DFT results

1. Hf2V3Fe (R-3m), Sc substituting for Hf, 1 in 8: SOGGA substitutional energy 0.8 eV
2. SrGeN$_{2}$(001) surface (P2$_{1}$/c, #14), 10.5 Å film: HSE06 hybrid DFT mean distance to the closest neighbouring atom 1.978 angstrom, geometric slab thickness excluding atomic radii 9.505 angstrom, minimum interatomic distance 1.777 angstrom